Calculated properties

We ran r2SCAN molecular dynamics on the recoil ejection of NH from the surface of β-Si3N4(0001) with 6.0 F and 6.0 NH per nm² (kick 50° from the outward normal at a random open azimuth to the group NH as a whole, which has 2 N-Si bonds to the surface and whose N lies 1.32 Å below the highest atom, 1.50 nm² cell at 0 K) (remark: not checked against measurements) and found that its estimated outward translational kinetic energy of emitted NH far from the surface, given a recoil of 11.63 eV is 1.15 eV, its estimated outward translational kinetic energy of emitted NH far from the surface, given a recoil of 13.22 eV is 2.51 eV and its estimated outward translational kinetic energy of emitted NH far from the surface, given a recoil of 17.06 eV is 3.72 eV.